kesterite AgCuZnSnSe4, gap: HSE06, wavelength: 2000, height: 310
functional: MPB, on r2SCAN with the gap of HSE06
smallest distance between the centers of two waveguides for 2000 nm light: 1601 nm

InSe [R3m], gap: HSE06, wavelength: 2000, height: 310
functional: MPB, on r2SCAN with the gap of HSE06
smallest distance between the centers of two waveguides for 2000 nm light: 1743 nm